Bi2CoHf6 in P-62m, cell and coordinates from the r²SCAN meta-GGA
functional: r2SCAN + spin-orbit coupling + Boltzmann transport with a constant relaxation time
remark: the same calculation in r2SCAN missed its lab check on Hall coefficients for a constant mean free path; so anisotropic that a polycrystal's value can lie far from the mean
ordinary weak-field Hall coefficient at 295 K (negative if electron-like) (field along a): -2.10 ×10⁻¹⁰ m³/C
ordinary weak-field Hall coefficient at 295 K (negative if electron-like) (field along c): 39.4 ×10⁻¹⁰ m³/C
ordinary weak-field Hall coefficient at 295 K (negative if electron-like) (averaged over directions): 11.7 ×10⁻¹⁰ m³/C

Ge4La3Li4 in Immm, r²SCAN geometry, a < b < c setting
functional: HSE06 + Boltzmann transport with a constant relaxation time
remark: the same calculation in r2SCAN missed its lab check on Hall coefficients for a constant mean free path; so anisotropic that a polycrystal's value can lie far from the mean
ordinary weak-field Hall coefficient at 295 K (negative if electron-like) (field along a): -4.50 ×10⁻¹⁰ m³/C
ordinary weak-field Hall coefficient at 295 K (negative if electron-like) (field along b): 7.36 ×10⁻¹⁰ m³/C
ordinary weak-field Hall coefficient at 295 K (negative if electron-like) (field along c): 15.5 ×10⁻¹⁰ m³/C
ordinary weak-field Hall coefficient at 295 K (negative if electron-like) (averaged over directions): 6.13 ×10⁻¹⁰ m³/C

B2 AuY in Pm-3m, cell and coordinates from the r²SCAN meta-GGA
functional: r2SCAN + spin-orbit coupling + Boltzmann transport with a constant relaxation time
remark: the same calculation in r2SCAN missed its lab check on Hall coefficients for a constant mean free path
ordinary weak-field Hall coefficient at 295 K (negative if electron-like): 0.522 ×10⁻¹⁰ m³/C

Ba2N in R-3m
functional: RPBE + Boltzmann transport with electron-phonon scattering
remark: the same calculation in r2SCAN missed its lab check on Hall coefficients for a constant mean free path; without dispersion, so weakly bound layers or chains may lie too far apart; so anisotropic that a polycrystal's value can lie far from the mean
ordinary weak-field Hall coefficient at 295 K (negative if electron-like) (field along a): -40.5 ×10⁻¹⁰ m³/C
ordinary weak-field Hall coefficient at 295 K (negative if electron-like) (field along c): -13.1 ×10⁻¹⁰ m³/C
ordinary weak-field Hall coefficient at 295 K (negative if electron-like) (averaged over directions): -31.4 ×10⁻¹⁰ m³/C
phonon-limited Hall mobility at 295 K (from the means over directions): 40 cm²/(V s)

CdGeSr in Pnma, r2SCAN cell and atomic positions, with c > a > b
functional: PBEsol + Boltzmann transport with a constant mean free path
remark: the same calculation in r2SCAN missed its lab check; the mean Hall coefficient's sign depends on the scattering that is assumed
ordinary weak-field Hall coefficient at 295 K (negative if electron-like) (field along a): -10.5 ×10⁻¹⁰ m³/C
ordinary weak-field Hall coefficient at 295 K (negative if electron-like) (field along b): -17.0 ×10⁻¹⁰ m³/C
ordinary weak-field Hall coefficient at 295 K (negative if electron-like) (field along c): -2.82 ×10⁻¹⁰ m³/C
ordinary weak-field Hall coefficient at 295 K (negative if electron-like) (averaged over directions): -10.1 ×10⁻¹⁰ m³/C

La5PPb3 in P63/mcm, cell and coordinates from the r²SCAN meta-GGA
functional: r2SCAN + spin-orbit coupling + Boltzmann transport with a constant mean free path
remark: the same calculation in r2SCAN missed its lab check; its Fermi surface is small, so slight doping could change this greatly; the mean Hall coefficient's sign depends on the scattering that is assumed
ordinary weak-field Hall coefficient at 295 K (negative if electron-like) (field along a): -58.5 ×10⁻¹⁰ m³/C
ordinary weak-field Hall coefficient at 295 K (negative if electron-like) (field along c): -479 ×10⁻¹⁰ m³/C
ordinary weak-field Hall coefficient at 295 K (negative if electron-like) (averaged over directions): -199 ×10⁻¹⁰ m³/C

L12 LuPd3, cell and coordinates from the r²SCAN meta-GGA
functional: r2SCAN + spin-orbit coupling + Boltzmann transport with a constant mean free path
remark: the same calculation in r2SCAN missed its lab check
ordinary weak-field Hall coefficient at 295 K (negative if electron-like): 2.83 ×10⁻¹⁰ m³/C

K4P3 in Cmcm, r²SCAN geometry, a < b < c setting
functional: LAK + Boltzmann transport with a constant relaxation time
remark: the same calculation in r2SCAN missed its lab check on Hall coefficients for a constant mean free path; without dispersion, so weakly bound layers or chains may lie too far apart; a component's sign depends on the scattering that is assumed; so anisotropic that a polycrystal's value can lie far from the mean; numerically unsure, as it hardly conducts in one direction
ordinary weak-field Hall coefficient at 295 K (negative if electron-like) (field along a): 107 ×10⁻¹⁰ m³/C
ordinary weak-field Hall coefficient at 295 K (negative if electron-like) (field along b): -23.9 ×10⁻¹⁰ m³/C
ordinary weak-field Hall coefficient at 295 K (negative if electron-like) (field along c): 4.91 ×10⁻¹⁰ m³/C
ordinary weak-field Hall coefficient at 295 K (negative if electron-like) (averaged over directions): 29.3 ×10⁻¹⁰ m³/C

Au2Ni4Si7 in C2/m, r2SCAN-optimized geometry with lattice parameters b < c < a
functional: LAK + Boltzmann transport with a constant relaxation time
remark: the same calculation in r2SCAN missed its lab check on Hall coefficients for a constant mean free path; so anisotropic that a polycrystal's value can lie far from the mean
ordinary weak-field Hall coefficient at 295 K (negative if electron-like) (averaged over directions): 8.17 ×10⁻¹⁰ m³/C

CoSiTa in Pnma, r2SCAN cell and atomic positions, with c > a > b
functional: r2SCAN + spin-orbit coupling + Boltzmann transport with a constant relaxation time
remark: the same calculation in r2SCAN missed its lab check on Hall coefficients for a constant mean free path; the mean Hall coefficient's sign depends on the scattering that is assumed
ordinary weak-field Hall coefficient at 295 K (negative if electron-like) (field along a): -36.1 ×10⁻¹⁰ m³/C
ordinary weak-field Hall coefficient at 295 K (negative if electron-like) (field along b): 1.81 ×10⁻¹⁰ m³/C
ordinary weak-field Hall coefficient at 295 K (negative if electron-like) (field along c): -9.05 ×10⁻¹⁰ m³/C
ordinary weak-field Hall coefficient at 295 K (negative if electron-like) (averaged over directions): -14.5 ×10⁻¹⁰ m³/C

La2Au in Pnma, r2SCAN structure, axes b < a < c
functional: r2SCAN + Boltzmann transport with a constant relaxation time
remark: this method missed its lab check on Hall coefficients for a constant mean free path; a component's sign depends on the scattering that is assumed; so anisotropic that a polycrystal's value can lie far from the mean
ordinary weak-field Hall coefficient at 295 K (negative if electron-like) (field along a): 2.48 ×10⁻¹⁰ m³/C
ordinary weak-field Hall coefficient at 295 K (negative if electron-like) (field along b): 5.86 ×10⁻¹⁰ m³/C
ordinary weak-field Hall coefficient at 295 K (negative if electron-like) (field along c): 0.213 ×10⁻¹⁰ m³/C
ordinary weak-field Hall coefficient at 295 K (negative if electron-like) (averaged over directions): 2.85 ×10⁻¹⁰ m³/C

As6Mg4Rh7 in Im-3m, cell and coordinates from the r²SCAN meta-GGA
functional: HSE06 + Boltzmann transport with a constant mean free path
remark: the same calculation in r2SCAN missed its lab check
ordinary weak-field Hall coefficient at 295 K (negative if electron-like): 8.47 ×10⁻¹⁰ m³/C